1. Ni2 Pb2 Sn2 Zn1 [#8]: MACE-MPA-0 (machine-learned potential) energy of mixing from Ni2ZnSn4 and Ni2ZnPb4 in the R-3m structure 18.98 meV/atom